DFT results

| compound | space group | case | method | remark | result |
|---|---|---|---|---|---|
| La2Y4Au4ZnAgIn6 | #44 | - | r2SCAN+rVV10 | - | electronic density of states near the Fermi level (within about 0.4 eV) 0.441 states/eV per atom |
| Rh3VAs4 | Pm | - | HSE | - | heat of formation -0.72 eV per atom |
| NbNi2 | #227 | (001) in-plane biaxial strain of -1.6% | r²SCAN | - | calculated E_gap 0.00 eV |
| C2I4O2Pt2 | #15 | - | DFT-LDA | doubtful: it relaxed to a cell whose proportions differ from the given one's by over 8% | calculated E_gap 1.04 eV |